DFT results

Within HSE06 hybrid DFT, K2S5 (space group C2/m) is found to have a calculated lowest direct band-gap energy E_dir of 2.391 eV.
Within DFT (PBEsol), ordered HfTa₃Si₀.₅Ge₁.₅ (space group C2) (remark: doubtful: two programs disagree under PBEsol) is found to have an extinction coefficient at 589 nm of 2.967.
Ti₄CoHg₃ (space group P4/mmm) was studied in DFT (PBEsol) (remark: doubtful: it relaxed to a cell whose proportions differ from the given one's by over 8%), where its net magnetic moment μ equals 0.17 μB per atom.
Within CAM-B3LYP, C₉H₇As₃ (space group P-1) (P = 4 GPa) is found to have a calculated energy gap of 3.43 eV.
copper antimony ditelluride (space group Amm2) was studied in mBEEF, where its near-Fermi-level density of states (DOS, window half-width ≈ 0.2 eV) equals 0.399 states/eV per atom and its average Fermi velocity equals 7.544 10⁵ m/s.
Within DFT (PBEsol), Ta₂Au₃ (space group I4/mmm) (under uniaxial strain of +2% in the [100] direction) (remark: doubtful) is found to have an E(ε) − E(0) of 4.355 meV atom⁻¹.
Within MVS, Co2TaSi2 (space group I4/mmm) is found to have a near-Fermi-level density of states (DOS, window half-width ≈ 0.2 eV) of 0.503 states/eV per atom.
Zr2Ta2NbCo (space group C2/m) (+2% uniaxial strain along [001]) was studied in r2SCAN meta-GGA, where its near-Fermi-level density of states (DOS, window half-width ≈ 0.2 eV) equals 0.657 states/eV per atom, its E(ε) − E(0) equals 3.942 meV atom⁻¹ and its longitudinal stress in uniaxial tension (+) or compression (−) equals 3.343 GPa.
Mn₂Sn (space group P-62m) (in the unit cell of Mn₂Ge) was studied in PBEsol+DMFT, where its largest screened d-shell local moment in the paramagnetic phase equals 2.667 μB and its largest instantaneous d-shell magnetic moment equals 3.019 μB.
Ti₂Co₄AgIr (space group P4/mmm) was studied in DFT-LDA, where its near-Fermi-level density of states (DOS, window half-width ≈ 0.2 eV) equals 1.025 states/eV per atom.
ordered Ca₀.₅Sr₀.₅TiO₃ (space group I-42m) (P = 4 GPa) was studied in GW (G₀W₀@HSE06), where its calculated lowest direct band-gap energy E_dir equals 4.189 eV.
Pb₇Si (space group P-4m2) was studied in LAK, where its V/N equals 42.4 Å3/atom.
Within DFT (PBEsol), Pb2CdSnTe4 (space group P-1) is found to have a heat of formation of -0.31 eV atom⁻¹.
In₂BiAs (space group P-4m2) was studied in SevenNet-0+D3(BJ) (machine-learned potential), where its lowest zone-center optical phonon frequency (negative if imaginary) equals 40.35 cm-1.
MgRuIn (space group Amm2) ((001) in-plane biaxial strain of -1.2%) was studied in HSE06 hybrid DFT, where its calculated energy gap equals 0.00 eV.
Within HSE06 hybrid DFT, Zn₃Sn₄GeO₈ (space group Pm) (P = 3 GPa) is found to have a calculated energy gap of 0.88 eV.
RaMoF₆ (space group R-3m) was studied in r2SCAN meta-GGA, where its heat of formation equals -3.31 eV atom⁻¹.
ordered Cs₀.₅Rb₀.₅MgBi (space group P4mm) was studied in GW (G₀W₀@HSE06), where its calculated lowest direct band-gap energy E_dir equals 1.432 eV.
Within rVV10, C₄Se₆ (space group P2₁/c) (P = 2 GPa) (remark: doubtful) is found to have an electron band mass of 1.28 m₀.
Ba₄Pd (space group Pm-3m) (in the unit cell of Ba₄Ni) was studied in HISS, where its near-Fermi-level density of states (DOS, window half-width ≈ 0.2 eV) equals 0.715 states/eV per atom, its VRH shear modulus G equals 8.70 GPa, its VRH-averaged elastic modulus E equals 22.22 GPa, its elastic stiffness coefficient c11 equals 28.29 GPa, its elastic stiffness coefficient c12 equals 10.79 GPa and its elastic stiffness coefficient c44 equals 8.67 GPa.
MgGa₂Te₄ (space group I422) (P = 4 GPa) was studied in r2SCAN meta-GGA, where its near-Fermi-level density of states (DOS, window half-width ≈ 0.2 eV) equals 0.055 states/eV per atom.
C₁₂H₁₆CdN₂S₈ (space group C2/m) ((010) in-plane biaxial strain of -1.6%) was studied in HSE06+D3(BJ) (remark: doubtful), where its electron band mass equals 1.45 m₀.
C2H8FN4O4P (space group Cc) (-1.6% uniaxial strain along [001]) was studied in DD-r2SCANH, where its calculated energy gap equals 9.28 eV.
ordered Rb₂K₄Sb₀.₅As₀.₅Bi (space group Imm2) (P = 4 GPa) was studied in DFT (PBEsol), where its V/N equals 34.5 Å3/atom.
Cr5Fe3 (space group Cmmm) was studied in DFT-LDA (remark: doubtful), where its V/N equals 10.4 Å3/atom.
Within DD-r2SCANH, K₄Au₂PBi (space group Amm2) (under uniaxial strain of +2% in the [100] direction) is found to have a calculated energy gap of 1.81 eV.
Y₂Mn₃NiSi₄ (space group P-4m2) was studied in DFT (PBEsol), where its net magnetic moment μ equals 0.33 μB per atom.
Within r2SCAN meta-GGA, KAuCdTe2 (space group P2/c) is found to have an electron band mass of 0.42 m₀.
Within rev-vdW-DF2, orpiment (As2S3) (space group P21/c) (-3.6% uniaxial strain along [001]) is found to have an electron band mass of 0.83 m₀.
ordered Hf₀.₅Zr₀.₅CoZn (space group Amm2) (+4.5% [010]/[100] shear strain) was studied in DFT (PBEsol), where its near-Fermi-level density of states (DOS, window half-width ≈ 0.2 eV) equals 0.573 states/eV per atom, its E(ε) − E(0) equals 10.29 meV atom⁻¹ and its shearing stress equals 4.990 GPa.
Within Hartree-Fock, C16H28CuN2O2 (space group C2/c) (-2.25% biaxial strain in the (100) plane) is found to have a net magnetic moment μ of 0.02 μB per atom.
Within DFT (PBEsol), CoFe₇ (space group Fm-3m) (in the unit cell of CoCu₇) (remark: doubtful) is found to have a net magnetic moment μ of 1.51 μB per atom.